At the r2SCAN+U level, Mn₂OF₃ [No. 63] shows a largest local moment of 4.05 μB, a net magnetization of 1.46 T and a lowest energy among non-FM spin configurations, referenced to FM of 10 meV per magnetic atom.

According to r2SCAN linear response, YCuO3 [R-3c] has a spin-wave bandwidth (linear response) of 514 meV, a θ_CW (linear response) of -791 K and a magnon velocity from linear response of 176.9 km s⁻¹.

According to r2SCAN+U, CoMn₂F₆ [No. 15] has a net magnetization of 0.00 μ_B/atom.

According to r2SCAN+rVV10, CsBaPS4 [Pnma] has a net magnetization of 0.00 μ_B/atom.